hybrid DFT (HSE06) predicts that GaGeRe [#107] has a calculated direct gap Eg^dir of 0.89 eV, a calculated band gap with SOC of 0.29 eV and a calculated smallest same-k valence-to-conduction gap with SOC of 0.47 eV.
hybrid DFT (HSE06) gives CdCu2SnTe4 [#121] a calculated direct gap Eg^dir of 0.71 eV, a calculated band gap with SOC of 0.46 eV and a calculated smallest same-k valence-to-conduction gap with SOC of 0.46 eV.
hybrid DFT (HSE06) predicts that Li2Al(CO3)(PO4) [P21/m] has a calculated direct gap Eg^dir of 7.79 eV and a calculated band gap with SOC of 7.74 eV.
hybrid DFT (HSE06) gives AgCl3Rb2 [#62] a calculated direct gap Eg^dir of 4.51 eV and a calculated band gap with SOC of 4.45 eV.